Simulation summary

With ωB97M-V//ωB97X-D3(BJ), we obtain for the gas-phase dissociation IMe → C5H7N2 (SMILES [CH2]n1[c-][n+](C)cc1) + H (parent molecule: 1,3-dimethylimidazol-2-ylidene) (remark: not checked against measurements) a bond strength (BDE, 0 K) of 4.04 eV. Calculations on the etch step COF2(g) → COF (on 1 Ga and 1 N) + F (on 1 Ga) (COF2 breaking its C-F bond) on uncovered GaN (10-10) crystal face (0.99 nm² surface cell) with HSE06-D3(BJ)//r²SCAN+rVV10 (remark: not checked against measurements; the path starts from an adduct) yield an E_ads = E(surface + reactant) − E(surface) − E(reactant) of -2.14 eV. Calculations on Rh randomly substituted for Si in RhSi in P213 (concentration 12% on the silicon sublattice, 6.2 per 100 sites overall) with PBEsol yield an atomic RMSD from ideal lattice sites of 0.20 Å and a largest principal strain against the perfect crystal at equal volume (in any cell, uncertain by up to 2 points) of 1.5 %. Calculations on HfI4 adsorbed on a full inhibitor layer of ethanol (bound by EtOH + OH* → C2H5O* + H2O; 5.9 per nm²), less one molecule per cell, on amorphous HfO2 with 6.7 OH per 100 Å² of surface (1.19 nm² supercell) with ωB97M-V//r²SCAN+rVV10 (remark: not checked against measurements; one patch of a glass that a learned potential made) yield an adsorption energy for molecular (undissociated) adsorption, negative if favorable of -0.93 eV. With r²SCAN+rVV10 on r²SCAN geometries, we obtain for the recoil ejection of SiF3 from the surface of clean Si(100)-p(2×2) buckled-dimer surface after addition of 13.5 F atoms per nm² (COM kick to SiF3 along the outward normal, 1 Si-Si bond to slab, group's Si at depth 1.24 Å from topmost atom, A_cell = 1.18 nm², T = 0 K) (remark: the same calculation in r2SCAN missed its lab check on differences between elements' cohesive energies) an energy required to fully detach neutral SiF3 without re-optimisation of either fragment of 3.40 eV. With B2GP-PLYP-D3(BJ)//ωB97X-D3(BJ), we obtain for the gas-phase dissociative ionization e⁻ + HfCl(NMe2)3 → Hf(NMe2)3 + Cl⁺ + 2 e⁻ (remark: not checked against measurements) a thermodynamic threshold (T = 0 K) of 18.61 eV. Calculations on the surface reaction CCHCHC_ads → CCHCC_ads + H_ads on single-crystal Rh(211) with rev-vdW-DF2 (remark: not checked against measurements) yield a Δ_rE for separately adsorbed species of 0.57 eV. Calculations on O-site P (PO) in bixbyite In2O3 (most stable configuration of each charge state) with HSE06 (remark: not checked against measurements) yield a formation energy relative to the unstrained crystal at -1.5% hydrostatic volume strain, charge +1, Fermi energy at the valence band edge of 259 meV, a formation energy relative to the unstrained crystal at +1.5% hydrostatic volume strain, charge +1, Fermi energy at the valence band edge of -257 meV, a strain-induced change in formation energy of the defect in charge state +1 with the Fermi level at the valence band maximum, most favourable orientation, (001) biaxial strain of -2% of 0 meV, a strain-induced change in formation energy of the defect in charge state +1 with the Fermi level at the valence band maximum, most favourable orientation, (001) biaxial strain of +2% of -542 meV, a change in defect formation energy at -1% strain under uniaxial stress along [110] for charge state +1, most favorable orientation, Fermi level at the VBM of -34 meV and a change in defect formation energy at +1% strain under uniaxial stress along [110] for charge state +1, most favorable orientation, Fermi level at the VBM of -145 meV.